| crystal | space group | case | method | result | experimental value |
|---|---|---|---|---|---|
| monoclinic Ge2TeS2 | Cc | - | r²SCAN+rVV10 | B0 7 GPa | - |
| wurtzite MgO | - | (21-30) surface | r2SCAN | E_surf 1.6 J m-2 | MgO (Fm-3m): mean surface energy = 1 J/m² (298 K, in vacuum) |
| FeGeO3 clinopyroxene | C2/c | - | r²SCAN+U | magnetic moment per atom 0.0 μB per atom | - |
| rhombohedral Hf2Te3 | R-3 | - | r2SCAN | transport spin polarisation Pt (negative for minority spin) 0.00 %; min. plasma freq. over all directions 0.76 eV; highest Drude plasma frequency along any direction 3.19 eV; ρλ 32.2 10⁻¹⁶ Ω m²; resistivity times electron mean free path along the axis where the product is smallest 22.3 10⁻¹⁶ Ω m²; resistivity times electron mean free path along the axis where the product is largest 294.6 10⁻¹⁶ Ω m² | - |
| gamma-N | - | (211) surface | r²SCAN+rVV10 | E_surf 0.0 J m-2 | - |
| orthorhombic Pr3GaGe3 | Imm2 | - | r2SCAN | E_f -0.9 eV per atom | - |
| Zn3BeS4 | R3m | - | a calculation of effective masses (r²SCAN on HSE06's structure, without spin-orbit coupling) | VB1–VB2 splitting at the VBM 0.00 eV | - |
| orthorhombic Mg2ZnTe3 | Cmc2_1 | - | r²SCAN+rVV10 | magnetic moment per atom 0.0 μB per atom | - |